DFT results

When cubic perovskite TaRbO3 is calculated with r2SCAN, the shear modulus G is 139 GPa and the Young's modulus E is 340 GPa.